[r2SCAN+rVV10] α-cristobalite SiO2(101) with 4.9 × 10¹⁴ NH2 groups per cm², reaction N-H* + HfCl4 → N-HfCl3* + HCl (first ligand exchange), 1.63 nm² cell (remark: this method missed its lab check on barriers; the surface is metastable, as it has a lower form): activation barrier (from the adsorbed state) = 1.18 eV, transition-state energy (relative to the separated reactants) = -0.54 eV, reverse barrier (from the adsorbed products) = 0.05 eV, overall barrier (largest rise from any state to a later one, desorption included) = 1.45 eV